First-principles data

Task: estimate the DFT (r2SCAN) result for Si on the Al site paired with Si on the Al site in θ-alumina (in its lowest form at each charge) (remark: the pair may not be bound; its two charges lie on unlike sites or axes; not checked against measurements).
Answer: transition level (2+/0) above E<sub>v</sub> 4.44 eV, ∂(ε(+2/0) − E<sub>VBM</sub>)/∂P 5 meV/GPa and pressure derivative of the (+2/0) level depth below the conduction-band minimum 40 meV/GPa

Q: What does DD-RSH-CAM give for an interstitial W atom in rhombohedral lanthanum aluminate (R-3c) (remark: a lower state may be missing; spin-orbit coupling matters here, and is left out; less sure for a partly filled d or f shell; r2SCAN misplaces the host's 4f levels; the host's gap may be too wide; this method missed its lab check)?
A: The double donor level (2+/1+) above E<sub>v</sub> is 4.28 eV and the double donor level (2+/1+) below E<sub>c</sub> is 2.14 eV.

Task: estimate the DFT (r2SCAN) result for an interstitial H atom paired with substitutional Si in cubic diamond (carbon) (net spin 1 μB at charge 0 and 0 μB at charge -1, in a metastable form at charge 0) (remark: the pair isn't bound at some charges; this method missed its lab check).
Answer: acceptor level (0/1−) above E<sub>v</sub> 2.74 eV and acceptor level (0/1−) below E<sub>c</sub> 1.62 eV

Q: What does hybrid DFT (HSE06) give for vanadium (V, which isn't a vacancy) on Hf's site in HfSiO4 (I41/amd) (net spin 0 μB at charge +1 and 1 μB at charge 0)?
A: The donor level (1+/0) above E<sub>v</sub> is 1.14 eV and the donor level (1+/0) below E<sub>c</sub> is 6.10 eV.

Task: estimate the PBEsol on r2SCAN geometries result for a single interstitial Ti atom in a-Si<sub>3</sub>N<sub>4</sub> (mean over cells' lowest sites) (remark: not checked against measurements; a learned potential made the glass; the guest binds to a flaw of the glass in some cells; this method may prefer other sites; inside a band).
Answer: transition level (4+/3+) above E<sub>v</sub> -0.24 eV

Q: What does HISS give for F on O's site next to S on O's site in alpha-quartz SiO2 (P3221) (net spin 1 μB at charge 0 and 0 μB at charge -1, in a metastable form at charge -1) (remark: one charge is never the lowest (negative U); this method missed its lab check)?
A: The acceptor level (0/1−) above E<sub>v</sub> is 6.54 eV and the acceptor level (0/1−) below E<sub>c</sub> is 2.43 eV.

Q: What does DD-RSH-CAM give for Au on the Y site in cubic yttrium oxide (Ia-3) (on the 24d site with 6 O neighbours at a mean 2.28 Å) (remark: spin-orbit coupling matters here, and is left out; less sure for a partly filled d or f shell; the carriers may be the host's own; a charge may not be stable; the host's gap may be too wide)?
A: The transition level (2−/4−) above E<sub>v</sub> is 6.29 eV and the transition level (2−/4−) below E<sub>c</sub> is 0.79 eV.

Q: What does r2SCAN with HSE06 band edges + a polaron self-interaction correction give for Sr on the In site in ordered In<sub>0.5</sub>Al<sub>0.5</sub>P (P-4m2) (remark: may be too deep; this method missed its lab check)?
A: The acceptor level (0/1−) above E<sub>v</sub> is 0.56 eV and the acceptor level (0/1−) below E<sub>c</sub> is 1.70 eV.

Q: What does DD-r2SCAN give for O on N's site in Si2N2O (Cmc21) (net spin 1 μB at charge 0 and 0 μB at charge -1, in a metastable form at charge -1) (remark: one charge is never the lowest (negative U))?
A: The acceptor level (0/1−) above E<sub>v</sub> is 5.52 eV and the acceptor level (0/1−) below E<sub>c</sub> is 2.52 eV.

Q: What does PBEsol on r2SCAN geometries give for a single interstitial Ru atom in a-La<sub>2</sub>Hf<sub>2</sub>O<sub>7</sub> (mean over cells' lowest sites) (remark: not checked against measurements; a learned potential made the glass)?
A: The transition level (4+/2+) above E<sub>v</sub> is 1.18 eV, the double donor level (2+/1+) above E<sub>v</sub> is 1.62 eV, the donor level (1+/0) above E<sub>v</sub> is 1.68 eV and the acceptor level (0/1−) above E<sub>v</sub> is 3.22 eV.

Q: What does r2SCAN+rVV10+SOC give for substitutional Ti at the W site in a freestanding 2H-WS<sub>2</sub> monolayer under a compressive biaxial strain of 2% (remark: such values missed their lab check)?
A: The acceptor level (0/1−) above E<sub>v</sub> is 0.56 eV, the acceptor level (0/1−) below E<sub>c</sub> is 1.20 eV, the absolute (0/-1) transition level (vacuum level = 0) is -5.09 eV, the double acceptor level (1−/2−) above E<sub>v</sub> is 1.50 eV, the double acceptor level (1−/2−) below E<sub>c</sub> is 0.26 eV and the absolute (-1/-2) transition level (vacuum level = 0) is -4.15 eV.

Q: What does DD-RSH-CAM + a hydrogenic model with r2SCAN's band mass give for B on the Zn site in ordered Mg<sub>0.5</sub>Zn<sub>0.5</sub>O (Pmc2<sub>1</sub>) (an ordered alloy) (remark: the host's gap may be too wide; this method missed its lab check)?
A: The donor level (1+/0) above E<sub>v</sub> is 5.65 eV and the donor level (1+/0) below E<sub>c</sub> is 0.08 eV.

Task: estimate the HISS result for interstitial H in wurtzite BeO (P63mc) (net spin 1 μB at charge 0 and 0 μB at charge -1) (remark: one charge is never the lowest (negative U); this method missed its lab check).
Answer: acceptor level (0/1−) above E<sub>v</sub> 5.42 eV and acceptor level (0/1−) below E<sub>c</sub> 5.42 eV

Task: estimate the G0W0 from r2SCAN + r2SCAN relaxation energies result for Pt on Ga's site in GaAl7N8 (Cm) (an ordered alloy) (remark: spin-orbit coupling matters here, and is left out; less sure for a partly filled d or f shell; an unsure finite-size correction; the host's gap may be too narrow; not converged with the cell's size; not checked against measurements).
Answer: triple acceptor level (2−/3−) above E<sub>v</sub> 4.57 eV

Task: estimate the DD-RSH-CAM result for Gd on Mg's site in Mg3CdTe4 (P-43m) (an ordered alloy) (remark: the carriers may be the host's own; spin-orbit coupling matters here, and is left out; this method missed its lab check; 4f levels left out).
Answer: transition level (1+/1−) above E<sub>v</sub> 2.92 eV and transition level (1+/1−) below E<sub>c</sub> 0.43 eV

Task: estimate the DD-RSH-CAM result for Pd on Zr's site in HfZrO4 (Cmmm) (remark: less sure for a partly filled d or f shell; a charge may not be stable).
Answer: acceptor level (0/1−) above E<sub>v</sub> 2.66 eV, acceptor level (0/1−) below E<sub>c</sub> 3.86 eV, double acceptor level (1−/2−) above E<sub>v</sub> 2.73 eV and double acceptor level (1−/2−) below E<sub>c</sub> 3.79 eV

Q: What does HISS give for Os on the Al site in AlN (aluminum nitride) (net spin 3 μB at charge -2 and 2 μB at charge -3) (remark: this method missed its lab check)?
A: The triple acceptor level (2−/3−) above E<sub>v</sub> is 6.00 eV and the triple acceptor level (2−/3−) below E<sub>c</sub> is 0.62 eV.

Task: estimate the DD-r2SCAN result for Sn on the Mg site in MgO (magnesium oxide) (net spin 1 μB at charge +1 and 0 μB at charge 0) (remark: one charge is never the lowest (negative U)).
Answer: donor level (1+/0) above E<sub>v</sub> 5.61 eV and donor level (1+/0) below E<sub>c</sub> 3.01 eV

Task: estimate the DD-r2SCAN result for a monovacancy paired with substitutional S in Ge (germanium) (in its lowest form at each charge) (remark: the spin is unsure; one charge would lose its carrier to a band).
Answer: donor level (1+/0) above E<sub>v</sub> -0.01 eV, ∂(ε(+1/0) − E<sub>VBM</sub>)/∂P -5 meV/GPa and pressure derivative of the (+1/0) level depth below the conduction-band minimum 54 meV/GPa

Task: estimate the DD-r2SCAN result for N on the O site in HfO<sub>2</sub> (hafnium oxide) (Pca2<sub>1</sub>) (on the O site with 4 Hf neighbours at a mean 2.18 Å, net spin 1 μB at charge 0 and 0 μB at charge -1, in a metastable form at charge 0).
Answer: acceptor level (0/1−) above E<sub>v</sub> 2.07 eV and acceptor level (0/1−) below E<sub>c</sub> 4.81 eV

Task: estimate the DD-RSH-CAM result for B on Sb's site in Al4Sb3As (P-43m) (an ordered alloy) (remark: not converged with the cell's size; spin-orbit coupling matters here, and is left out).
Answer: double acceptor level (1−/2−) above E<sub>v</sub> 0.39 eV and double acceptor level (1−/2−) below E<sub>c</sub> 1.08 eV

Q: What does G0W0 from r2SCAN + r2SCAN relaxation energies give for Rh on the Zr site in zircon (ZrSiO<sub>4</sub>) (remark: less sure for a partly filled d or f shell; the host's gap may be too narrow; not converged with the cell's size; not checked against measurements)?
A: The acceptor level (0/1−) above E<sub>v</sub> is 2.18 eV.

Q: What does hybrid DFT (HSE06) give for N on the O site paired with Al on the Ge site in hexagonal germanium dioxide (in its lowest form at each charge) (remark: the pair may not be bound; not checked against measurements)?
A: The acceptor level (0/1−) above E<sub>v</sub> is 3.00 eV, the ∂(ε(0/-1) − E<sub>VBM</sub>)/∂P is -23 meV/GPa and the pressure derivative of the (0/-1) level depth below the conduction-band minimum is 79 meV/GPa.

Q: What does r2SCAN+rVV10 with HSE06 band edges + a hydrogenic model with r2SCAN's band mass give for an interstitial K atom in galena (lead sulfide) (remark: a lower state may be missing; spin-orbit coupling matters here, and is left out; this method missed its lab check)?
A: The donor level (1+/0) above E<sub>v</sub> is 0.80 eV and the donor level (1+/0) below E<sub>c</sub> is 0.00 eV.